DFT results

* substrate-free HfO2 film 6 cation layers thick, cut parallel to the (100) plane of the antipolar Pbca crystal, indexed in a 10.0 × 5.2 × 5.0 Å basis, double-sided HF adsorption, 2 per side per 26 Å² cell: HSE06 on r2SCAN+rVV10 geometries (remark: not checked against measurements; the bare film is only metastable; sensitive to the arrangement of H) change in ionisation energy from the bare film (from the bulk band edge, mean of both faces) 0.23 eV